When ZnGa2SeTe3 [P1] (P1 order with 42% unlike pairs) is calculated with HSE06, the total energy minus that of the P1 configuration in which 50% of pairs are unlike is 3.760 meV per atom.
We ran r2SCAN on FrCs₃H₄O₄ [P1] (P1 order with 45% unlike pairs) and found that its total energy minus that of the P1 configuration in which 50% of pairs are unlike is -0.177 meV per atom.
We ran PET-OMAD-S (machine-learned potential) on ZnIn3AsSe4 [P1] (P1 order with 39% unlike pairs) and found that its total energy minus that of the P1 configuration in which 50% of pairs are unlike is 9.422 meV per atom.
When MgGa2Se3Te [C2] is calculated with SCAN0 (remark: doubtful: it includes the strain energy of another functional's geometry), the total energy minus that of the P1 configuration in which 50% of pairs are unlike is 8.045 meV per atom.
When Fe₄As₃PSe₄ [P1̄] (P-1 order with 50% unlike pairs) is calculated with HSE06, the total energy minus that of the P1 configuration in which 50% of pairs are unlike is -1.699 meV per atom.
We ran LDA on ordered NiBr₀.₅Cl₁.₅ [P1̄] (P-1 order with 50% unlike pairs) (remark: doubtful: it includes the strain energy of another functional's geometry) and found that its total energy minus that of the P1 configuration in which 50% of pairs are unlike is -1.305 meV per atom.
When BaAu2SiS3Se [C2] (C2 order with 40% unlike pairs) is calculated with BEEF-vdW (remark: doubtful: it includes the strain energy of another functional's geometry), the total energy minus that of the P1 configuration in which 50% of pairs are unlike is -0.800 meV per atom.
We ran PET-OMAD-S (machine-learned potential) on Cu₃AgAl₃ [P1] (P1 order with 42% unlike pairs) and found that its total energy minus that of the P1 configuration in which 50% of pairs are unlike is 2.574 meV per atom.